## amorphous In-Ga-Zn oxide (In:Ga:Zn = 2:1:1), O atom (bonded to 1 In, 1 Ga and 1 Zn; 2.07 Å from the defect) at interstitial H (charge +1; as a hydroxyl; nearest metals In at 2.6 Å, In at 2.8 Å, Ga at 2.8 Å, In at 2.9 Å and Ga at 3.1 Å)
r²SCAN results
remark: such values missed their lab check; a learned potential made the glass
¹⁷O quadrupole coupling C_Q (eQV_zz/h): 3.21 MHz
EFG asymmetry parameter η: 0.87

## amorphous Ga-Zn oxide (Ga:Zn = 5:1), O atom (bonded to 2 Ga and 1 Zn; to 3 Ga and 1 Zn without the defect; 2.82 Å from the defect) at interstitial H (charge -1; as a hydroxyl; nearest metals Zn at 2.4 Å, Ga at 2.4 Å, Ga at 2.9 Å, Ga at 3.1 Å and Ga at 3.6 Å)
LAK on r2SCAN geometries results
remark: such values missed their lab check; a learned potential made the glass; metals trap two of the electrons, and in HSE06 such forms are almost never as stable as charge +1; includes a lasting rearrangement of the glass
¹⁷O quadrupole coupling C_Q (eQV_zz/h): 5.22 MHz

## amorphous phase of In-Ga-Zn-O with 1:2:1 cation stoichiometry, O atom (bonded to 3 In and 1 Zn; 2.86 Å from the defect) at interstitial H (charge -1; as H on metal; nearest metals Zn at 1.6 Å, In at 1.9 Å, Ga at 2.8 Å, In at 2.9 Å and In at 2.9 Å)
HSE06 on r2SCAN geometries results
remark: such values missed their lab check; a learned potential made the glass; usually not the lowest form at this charge
¹⁷O quadrupole coupling C_Q (eQV_zz/h): -3.13 MHz

## amorphous phase of In-Ga-Zn-O with 5:1:6 cation stoichiometry, O atom (bonded to 1 In, 1 Ga and 1 Zn; 2.87 Å from the defect) at an O vacancy holding one H (charge -1; as H on metal; the missing O was bonded to 1 In, 1 Ga and 1 Zn; nearest metals Ga at 1.8 Å, Zn at 2.1 Å, In at 2.7 Å, In at 3.0 Å and Zn at 3.0 Å)
r²SCAN results
remark: such values missed their lab check; a learned potential made the glass; it may ionize in a larger cell; metals trap two of the electrons, and in HSE06 such forms are almost never as stable as charge +1; includes a lasting rearrangement of the glass; the sign means little, as η is near 1
¹⁷O quadrupole coupling C_Q (eQV_zz/h): -4.18 MHz
EFG asymmetry parameter η: 0.94